Simulation summary

When MoNiGe (Imma) is calculated with HSE (remark: doubtful: it includes the strain energy of another functional's geometry), the formation energy is -0.14 eV atom⁻¹.
In experiments on GeTe (R3m), the formation enthalpy is -7.8 kcal/mol (298 K). We ran optB88-vdW on α-GeTe (R3m) (remark: doubtful: it includes the strain energy of another functional's geometry) and found that its formation energy is -0.14 eV atom⁻¹.
When ZrTaAlC (P6₃mc) (lattice fixed to that of TiTaAlC) is calculated with HSE, the computed energy gap is 0.00 eV.
When TiMo₂Cr (P4/mmm) is calculated with r²SCAN, the lowest zone-centre optic mode frequency (negative when imaginary) is 152.1 1/cm.